Computed values

crystal	space group	case	functional	remark	result
CuInTe2	I-42d	-1% biaxial strain in the (001) plane	DFT (r2SCAN)	-	ΔE vs. the undeformed cell 1.252 meV per atom; average in-plane stress (tensile positive) -0.627 GPa
hexagonal Ag3Sn	P6_3/mmc, no. 194	+0.8% equibiaxial strain in (10-10)	DFT-PBEsol	-	ΔE vs. the undeformed cell 0.785 meV per atom; average in-plane stress (tensile positive) 0.897 GPa
Hf3Mn2Pd	P4/mmm	+2% biaxial strain in the (110) plane	DFT (r2SCAN)	doubtful	ΔE vs. the undeformed cell 10.88 meV per atom
monoclinic Ag2CdSnTeS2Se	Cm, no. 8	+1.2% uniaxial deformation along [010]	DFT (r2SCAN)	-	ΔE vs. the undeformed cell 0.494 meV per atom; applied uniaxial stress (σ > 0 for tension) 0.505 GPa
Hf5Al2N3	R-3m	+0.5% uniaxial strain along [11-20]	PET-MAD-S 1.6 (machine-learned potential)	-	ΔE vs. the undeformed cell 0.284 meV per atom; applied uniaxial stress (σ > 0 for tension) 1.268 GPa
triclinic Mo2O2ICl7	P1, no. 1	-0.75% equibiaxial strain in (100)	r2SCAN+rVV10	-	ΔE vs. the undeformed cell 0.577 meV per atom; average in-plane stress (tensile positive) -0.367 GPa
Ti3HfC4	Cmmm	-2% biaxial strain in the (001) plane	DFT (r2SCAN)	doubtful	ΔE vs. the undeformed cell 16.16 meV per atom
monoclinic Cd4HgS4Te	Cm, no. 8	-1.6% equibiaxial strain in (001)	DFT-PBEsol	-	ΔE vs. the undeformed cell 2.852 meV per atom; average in-plane stress (tensile positive) -0.984 GPa
Sb2InSn	P4/mmm	-3% biaxial strain in the (001) plane, other dimensions held	HISS	doubtful	ΔE vs. the undeformed cell 29.80 meV per atom
tetragonal Fe4Co4N	I4/mmm, no. 139	applied [110]–[001] shear of +1.2%	MACE-MPA-0 (machine-learned potential)	-	ΔE vs. the undeformed cell 0.637 meV per atom; shear stress 1.552 GPa
Mn5Pt	Cmmm	+2.25% shear strain between [001] and [100]	PET-OMat-S (machine-learned potential)	-	ΔE vs. the undeformed cell 2.097 meV per atom; shear stress 2.336 GPa
hexagonal CsBrCl2	P6_3/mmc, no. 194	+3% equibiaxial strain in (0001)	DFT-PBEsol	-	ΔE vs. the undeformed cell 2.366 meV per atom; average in-plane stress (tensile positive) 0.290 GPa